DFT results

Formula & Space group & System & Method & Density of states within about 0.2 eV of the Fermi energy [states/eV per atom] \\
\hline
tetragonal Cu$_2$Pt(001) surface & I4/mmm & film thickness 19.6 Å & DFT-PBEsol & 0.399 \\